Calculations on a Pd substitutional on Ti (Pd_Ti) in rutile TiO₂ (P4₂/mnm, No. 136) (charge -2, spin 1, about D2h symmetry, nucleus: Ti with 6 O at 1.86 to 2.01 Å, 2.93 Å from the atom with the most spin, mean of 2 alike) with PBEsol on HSE06 geometries (remark: hardly checked against measurements for such a metal; much of the isotropic part may be the PAW potential's error; the orbital term is left out, and may be large) yield an A_iso(⁴⁷Ti) of 0.53 MHz.
Calculations on a Ti substitutional on Mg (Ti_Mg) in MgO (charge 0, spin 1, about C2h symmetry, nucleus: Ti with 6 O at 2.14 to 2.19 Å, part of the defect and with the most spin) with DD-PBE0 on HSE06 geometries (remark: transition-metal guests' couplings missed their lab check; much of the isotropic part may be the PAW potential's error; the orbital term is left out, and may be large) yield an A_iso(⁴⁷Ti) of 41.2 MHz.